r²SCAN+rVV10 gives Re grown pseudomorphically on clean WC(0001) with W termination a biaxial misfit strain (positive if stretched) (against its own hcp (0001)) of 5.7 %.
r²SCAN+rVV10 predicts that pseudomorphic W on bare ZrN(100) has a biaxial misfit strain (positive if stretched) (against its own bcc (100)) of 2.4 %.
r²SCAN+rVV10 predicts that pseudomorphic Ag on Rh(100) has a biaxial misfit strain (positive if stretched) (against its own fcc (100)) of -7.1 %.
r²SCAN+rVV10 gives pseudomorphic Al/Pt(110) a biaxial misfit strain (positive if stretched) (against its own fcc (110)) of -1.6 %.
r²SCAN+rVV10 gives pseudomorphic Ir on Al(100) a biaxial misfit strain (positive if stretched) (against its own fcc (100)) of 4.1 %.
r²SCAN+rVV10 gives pseudomorphic iridium on a single layer of MoS$_{2}$ a biaxial misfit strain (positive if stretched) (against its own fcc (111)) of 17.0 %.
r²SCAN+rVV10 gives pseudomorphic Ru on the (110) surface of fcc Co a biaxial misfit strain (positive if stretched) (against fcc (110) at the same volume per atom) of -7.1 %.
r²SCAN+rVV10 predicts that pseudomorphic titanium on a single layer of MoS$_{2}$ has a biaxial misfit strain (positive if stretched) (against its own hcp (0001)) of 8.3 %.